DFT results

r²SCAN+rVV10 gives a neutral Sn atom on Ga's site in clean GaN(000-1)-2×2 with Ga adatoms (1.05 nm² cell) (remark: the polar slab has an unscreened field; the reference has a trapped carrier, so it depends on that one's depth) a mean length of the Sn atom's bonds to the host (in an adatom's place) of 2.24 Å, a mean Sn–host bond length d_avg at a site in the second atomic layer of 2.10 angstrom, a d̄_Sn-host, fourth atomic layer of 2.05 angstrom and a mean bond length ⟨d(Sn–host)⟩ for Sn at a site in the 6th atomic layer of 2.04 angstrom.